PBEsol gives HfCoNiSi2 in I-4m2 (applied [100]–[001] shear of +2.25%) a net magnetic moment μ of 0.08 μ_B/atom.

LDA+U gives H2CoO2 in P-3m1 (-0.5% biaxial strain in the (0001) plane) a net magnetic moment μ of 0.60 μ_B/atom.

HSE06 predicts that Ta3CrN4 in C2/m (at 10 GPa) has a net magnetic moment μ of 0.00 μ_B/atom.

HSEsol gives CrNO4 in Cmcm a net magnetic moment μ of 0.17 μ_B/atom.